Q: What does r2SCAN ΔSCF on r2SCAN+rVV10 geometries give for a surface Pd atom (bonded to 9 Pd, and to Si of the adsorbate; 0.1 Å above the adsorbate-free surface's top heavy atom) beside reacted SiHMe3 (split into C3H9Si (on Pd) and H (on Pd)) on bare Pd(111) slab (surface coverage 0.95 nm⁻²) (remark: its lab check passed, but had no case like this; other products may be lower)?
A: The core-level Pd 3d5/2 binding energy (from the Fermi level, calibrated to one measured line) is 335.94 eV, the core-level Pd 3d5/2 binding-energy shift (relative to the substrate's own line) is 0.85 eV, the initial-state part of the Pd 3d5/2 shift (relative to the substrate's own line) is 0.24 eV and the final-state (screening) part of the Pd 3d5/2 shift (relative to the substrate's own line) is 0.61 eV.